DFT results

Compound & Space group & System & Method & Result \\
\hline
monoclinic HfO2 & P21/c & Mg on Hf's site next to interstitial Cu, charge 0, spin 1/2, about C1 symmetry & DD-PBE0 on HSE06 geometries & spin population summed over all Cu atoms 0.65 electrons; spin population summed over all Hf atoms 0.00 electrons; spin population summed over all Mg atoms 0.00 electrons; spin population summed over all O atoms 0.36 electrons \\
low quartz (SiO$_{2}$) & - & Cu–Zr defect pair (Cu$_{i}$–Zr$_{Si}$), q = +2, S = 1/2, approximately C1 symmetry & DD-PBE0 on HSE06 geometries & spin population summed over all Cu atoms 0.85 electrons; spin population summed over all O atoms 0.15 electrons; spin population summed over all Si atoms 0.00 electrons; spin population summed over all Zr atoms 0.00 electrons \\
HfSiO$_{4}$ & I4$_{1}$/amd & Cu-on-Hf substitution (CuHf), charge state -2, total spin 1/2, approximate point group C2v & DD-PBE0 on HSE06 geometries & spin population summed over all Cu atoms 0.86 electrons; spin population summed over all Hf atoms 0.00 electrons; spin population summed over all O atoms 0.13 electrons; spin population summed over all Si atoms 0.01 electrons \\